DFT results

## tetragonal Bi2O2Se (space group I4/mmm)
HISS+SOC results
computed bandgap energy: 1.16 eV